Computed values

Q: What does GGA-PBEsol give for V₃Mo₂Cr₄ (space group No. 164)?
A: The electronic density of states near the Fermi level (within about 0.2 eV) is 0.564 states/eV per atom.

Q: What does PET-OMAD-S (machine-learned potential) give for a neutral Al vacancy (11-fold site) in Ag2Cu3Al8 (space group Cmmm) (26-atom cell, from the pure elements)?
A: The ΔE_f is 0.42 eV.

Q: What does SevenNet-l3i5 (machine-learned potential) give for Sr₃RhIn₃Sn₂ (space group No. 189)?
A: The elastic modulus C44 is 19.76 GPa, the VRH Poisson's ratio is 0.351, the longitudinal wave speed c_L in a polycrystal is 2.908 km s⁻¹, the polycrystalline transverse sound velocity is 1.393 km s⁻¹ and the Debye temperature (elastic) is 152.9 K.

Task: estimate the HLE16 result for Cl on the S site in a sheet of SrS₂O₆ (doped with 25% chlorine).
Answer: total magnetization of the cell 1 μB and highest spin magnetic moment among all atomic sites 0.230 μB